{"compound": "tetragonal InCs4I5", "space_group": "P4", "method": "DFT-HSE06", "calculated direct band gap [eV]": 3.92, "calculated band gap with SOC [eV]": 3.32}
{"compound": "MgGaAlSe4", "space_group": "I-4", "method": "DFT-HSE06", "calculated direct band gap [eV]": 3.27}
{"compound": "huanzalaite (WMgO4)", "method": "DFT-HSE06", "calculated direct band gap [eV]": 4.94, "calculated band gap with SOC [eV]": 4.86, "expt.": "band gap = 4.06 eV (wolframite, direct, optical absorption)"}
{"compound": "monoclinic Ba(ClO3)2·H2O", "space_group": "C2/c", "method": "DFT-HSE06", "calculated direct band gap [eV]": 7.13}
{"compound": "TlCr3S5", "space_group": "C2/m", "method": "DFT-r2SCAN", "calculated direct band gap [eV]": 1.08}
{"compound": "AgIn3P2Se2", "space_group": "P-4m2", "method": "DFT-HSE06", "calculated direct band gap [eV]": 0.94}
{"compound": "monoclinic SiSeS", "space_group": "P2_1/c", "method": "DFT-HSE06", "calculated direct band gap [eV]": 3.57}
{"compound": "monoclinic MnNa2O3", "space_group": "C2/m", "method": "DFT-HSE06", "calculated direct band gap [eV]": 3.94, "theoretical density [g/cm3]": 4.01, "energy relative to competing phases [meV atom⁻¹]": -24}